Simulation summary

| compound | case | method | remark | result |
|---|---|---|---|---|
| bare (100) face of W | one impact of a neutral 8 eV He atom, projectile launched perpendicular to the surface, aimed to miss top-layer tungsten by 0.53 Å and tungsten 1.5 Å deep by 1.73 Å, 0 K substrate, depths taken from the highest host atom, negative above it | r2SCAN molecular dynamics | one trajectory, not a mean | slab kinetic energy at 0.7 fs 0.00 eV; slab kinetic energy at 4 fs 0.00 eV; slab kinetic energy at 7.3 fs 0.00 eV; slab kinetic energy at 10.7 fs 0.00 eV; slab kinetic energy at 13.8 fs 0.08 eV; slab kinetic energy at 16.5 fs 0.37 eV |
| bare (111) face of Pt | one impact of a neutral 6.8 eV Xe atom, angle to normal: 45°, impact parameters: 1.37 Å and 0.74 Å (two top-layer Pt atoms), slab temperature: 0 K, depth origin: topmost host atom, positive downward | r2SCAN molecular dynamics | one trajectory, not a mean | slab kinetic energy at 1.3 fs 0.00 eV; slab kinetic energy at 24 fs 0.00 eV; slab kinetic energy at 44.4 fs 0.00 eV; slab kinetic energy at 64.9 fs 0.00 eV; slab kinetic energy at 85.6 fs 0.01 eV; slab kinetic energy at 107.9 fs 0.23 eV |